DFT results

Formula & Symmetry & Case & Theory & Remark & Substitution energy [eV] \\
\hline
Mn2SeTe & P-6m2 & Sb substituting for Se, 1 in 9 & PET-OMat-S (machine-learned potential) & - & 0.75 \\
Al5 Cu3 Ru2 & P4/mmm & tin-for-aluminum substitution (next to 6 Al and 8 Ru), 1 out of 20 & DFT-PBE & - & 1.38 \\
Hf6CN5 & P-3m1 & S substituting for N (site 1 of 3), 1 in 15 & DFT-PBE & doubtful & 2.35 \\
Hf1 N4 Zr3 & R$\bar{3}$m & tin-for-zirconium substitution (site 2 of 2), 1 out of 12 & DFT-PBEsol & - & 6.52 \\